DFT results

WC run on (110) CsCl-type CsH surface (#221), 10.5 Å film finished: theoretical lowest direct bandgap = 2.752 eV [experiment: CsH (Fm-3m): band gap = 4.4 eV (at zero pressure)]
PBEsol run on PbO2, (110) film, about 9 Å thick, with S for the outermost O finished: theoretical band gap E_g = 0.60 eV
SevenNet-0 (machine-learned potential) run on Ga4B3As7 (Cm), neutral Ga vacancy (site 1 of 4), 42-atom cell, from the pure elements finished: defect formation enthalpy ΔH_f = 0.61 eV
r2SCAN+D3(BJ)-ATM run on CaTiGe2O7 (#5), F atom occupying an O lattice site (site 2 of 4), 1 in 21 finished: total spin magnetic moment of the cell = 1 Bohr magnetons, max. atomic spin moment m_s = 0.443 Bohr magnetons